First-principles data

Task: estimate the PET-OMat-S (machine-learned potential) result for Hg2Zn2MgTe5 [#44] (remark: without LO-TO splitting).
Answer: highest-frequency Γ mode without LO–TO splitting 267 1/cm

Task: estimate the optB88-vdW result for LaCuGeI [R-3m].
Answer: electronic density of states near the Fermi level (within about 0.2 eV) 0.468 states/eV per atom